Simulation summary

Q: What does r2SCAN on HSE06 geometries give for La on Zr's site next to La on Zr's site in ZrSiO4 (I41/amd) (charge +2, spin 2, about C2 symmetry, nucleus: O with 1 Si at 1.66 Å, 1 Zr at 2.15 Å and 1 La at 2.73 Å, 5.14 Å from the atom with the most spin, mean of 2 alike) (remark: the defect's images may have set the spin's place; in a test radical the isotropic part was over 25% off the all-electron value)?
A: The ¹⁷O hyperfine coupling (A$_{xx}$ + A$_{yy}$ + A$_{zz}$)/3 is -19.6 MHz and the A$_{dip}$(¹⁷O) (A∥ = A$_{iso}$ + 2A_dip) is -17.5 MHz.

Q: What does r2SCAN on HSE06 geometries give for the Si$_\text{Hf}$–W$_\text{Hf}$ complex in hafnium zirconate (HfZrO$_{4}$) (Pc, #7) (polar orthorhombic phase, Hf and Zr in alternate (001) planes, charge +1, spin 1/2, about C1 symmetry, nucleus: O with 1 W at 2.08 Å and 2 Zr at 2.11 to 2.17 Å, 2.08 Å from the atom with the most spin) (remark: in a test radical the isotropic part was over 25% off the all-electron value)?
A: The ¹⁷O hyperfine coupling (A$_{xx}$ + A$_{yy}$ + A$_{zz}$)/3 is -5.19 MHz and the A$_{dip}$(¹⁷O) (A∥ = A$_{iso}$ + 2A_dip) is -5.46 MHz.

Q: What does PBEsol on HSE06 geometries give for the C$_\text{O}$–Ge$_\text{Al}$ complex in sapphire (aluminum(III) oxide) (charge 0, spin 1/2, about C1 symmetry, nucleus: O with 4 Al at 1.86 to 1.99 Å, 2.74 Å from the atom with the most spin, mean of 2 alike)?
A: The ¹⁷O hyperfine coupling (A$_{xx}$ + A$_{yy}$ + A$_{zz}$)/3 is -23.7 MHz, the A$_{dip}$(¹⁷O) (A∥ = A$_{iso}$ + 2A_dip) is -6.76 MHz, the ¹⁷O quadrupole coupling constant is 2.18 MHz and the site spin magnetisation (Voronoi-cell integration) is 0.046 electrons.

Task: estimate the DD-PBE0 on HSE06 geometries result for the Ba$_\text{Hf}$–Ti$_\text{Hf}$ complex in monoclinic hafnium(IV) oxide (P2$_{1}$/c, #14) (charge -1, spin 1/2, about C1 symmetry, nucleus: O with 1 O at 2.04 Å and 3 Hf at 2.11 to 2.23 Å, with the most spin) (remark: this charge is never the stable one).
Answer: ¹⁷O hyperfine coupling (A$_{xx}$ + A$_{yy}$ + A$_{zz}$)/3 -71.0 MHz, A$_{dip}$(¹⁷O) (A∥ = A$_{iso}$ + 2A_dip) -96.2 MHz, ¹⁷O quadrupole coupling constant -8.32 MHz and site spin magnetisation (Voronoi-cell integration) 0.585 electrons

Task: estimate the DFT-HSE06 result for the Fe$_\text{Ga}$–Mg$_\text{Ga}$ complex in monoclinic gallium sesquioxide (charge -1, spin 5/2, on the Ga site with 6 O at a mean 2.00 Å and the Ga site with 6 O at a mean 2.00 Å, about C1 symmetry, nucleus: O with 2 Ga at 1.83 to 1.93 Å and 1 Fe at 1.99 Å, 1.99 Å from the atom with the most spin).
Answer: ¹⁷O hyperfine coupling (A$_{xx}$ + A$_{yy}$ + A$_{zz}$)/3 -13.0 MHz, A$_{dip}$(¹⁷O) (A∥ = A$_{iso}$ + 2A_dip) -2.49 MHz, ¹⁷O quadrupole coupling constant 4.40 MHz, η$_{Q}$ 0.76, site spin magnetisation (Voronoi-cell integration) 0.116 electrons and spin-up minus spin-down s occupation in the atom's PAW sphere 0.008 electrons

Q: What does DFT-HSE06 give for the Ni$_\text{Ti}$ defect in rutile titanium(IV) oxide (P4$_{2}$/mnm, #136) (charge -2, spin 1, about D2h symmetry, nucleus: O with 2 Ti at 1.86 to 1.87 Å and 1 Ni at 2.05 Å, 2.05 Å from the atom with the most spin, mean of 4 alike)?
A: The ¹⁷O hyperfine coupling (A$_{xx}$ + A$_{yy}$ + A$_{zz}$)/3 is -19.0 MHz, the A$_{dip}$(¹⁷O) (A∥ = A$_{iso}$ + 2A_dip) is -3.75 MHz, the ¹⁷O quadrupole coupling constant is 1.66 MHz, the η$_{Q}$ is 0.79, the site spin magnetisation (Voronoi-cell integration) is 0.035 electrons and the spin-up minus spin-down s occupation in the atom's PAW sphere is 0.004 electrons.

Q: What does DD-PBE0 on HSE06 geometries give for the Cl$_\text{O}$–Ge$_\text{Zr}$ complex in m-zirconium(IV) oxide (charge 0, spin 1/2, on the O site with 3 Zr at a mean 2.09 Å, about C1 symmetry, nucleus: O with 1 Ge at 1.86 Å and 3 Zr at 2.15 to 2.29 Å, 1.86 Å from the atom with the most spin) (remark: this charge is never the stable one)?
A: The ¹⁷O hyperfine coupling (A$_{xx}$ + A$_{yy}$ + A$_{zz}$)/3 is -47.7 MHz, the A$_{dip}$(¹⁷O) (A∥ = A$_{iso}$ + 2A_dip) is -9.04 MHz, the ¹⁷O quadrupole coupling constant is -3.51 MHz and the site spin magnetisation (Voronoi-cell integration) is 0.058 electrons.

Q: What does PBEsol on HSE06 geometries give for the Li$_\text{Mg}$–N$_\text{O}$ complex in magnesium monoxide (MgO) (Fm$\bar{3}$m, #225) (charge +3, spin 1/2, about Cs symmetry, nucleus: O with 6 Mg at 2.09 to 2.15 Å, 2.56 Å from the atom with the most spin)?
A: The ¹⁷O hyperfine coupling (A$_{xx}$ + A$_{yy}$ + A$_{zz}$)/3 is -1.17 MHz, the A$_{dip}$(¹⁷O) (A∥ = A$_{iso}$ + 2A_dip) is -5.30 MHz, the ¹⁷O quadrupole coupling constant is 0.90 MHz and the site spin magnetisation (Voronoi-cell integration) is 0.032 electrons.

Task: estimate the DFT-HSE06 result for the Sn$_\text{Si}$–Na$_\text{i}$ complex in alpha-quartz silicon(IV) oxide (P3$_{2}$21, #154) (charge 0, spin 1/2, about C1 symmetry, nucleus: O with 1 Si at 1.59 Å, 1 Sn at 2.03 Å and 1 Na at 2.34 Å, 2.03 Å from the atom with the most spin).
Answer: ¹⁷O hyperfine coupling (A$_{xx}$ + A$_{yy}$ + A$_{zz}$)/3 -13.5 MHz, A$_{dip}$(¹⁷O) (A∥ = A$_{iso}$ + 2A_dip) -3.58 MHz, ¹⁷O quadrupole coupling constant -4.57 MHz, η$_{Q}$ 0.76, site spin magnetisation (Voronoi-cell integration) 0.020 electrons and spin-up minus spin-down s occupation in the atom's PAW sphere 0.002 electrons